Calculated properties

Task: estimate the r²SCAN on HSE06 geometries result for Zr on La's site next to interstitial H in hexagonal La2O3 [P-3m1] (charge +1, spin 1/2, about C1 symmetry, nucleus: La with 7 O at 2.33 to 2.87 Å and 1 H at 2.69 Å, 2.69 Å from the atom with the most spin) (remark: hardly checked against measurements for such a metal; this charge is never the stable one; the isotropic part lacks core polarization).
Answer: isotropic HFCC for lanthanum-139 29.5 MHz and anisotropic HF constant b of ¹³⁹La (defined by A∥ = a + 2b) 6.92 MHz